At the band alignment in DD-RSH-CAM (as a correction to r2SCAN) level, the zircon LuVO₄ (100) surface (against: water) shows a margin for making hydrogen at pH 7 by DD-RSH-CAM of 0.28 eV, a margin for making oxygen at pH 7 by DD-RSH-CAM of 4.48 eV and a limiting margin for splitting neutral water by DD-RSH-CAM of 0.28 eV.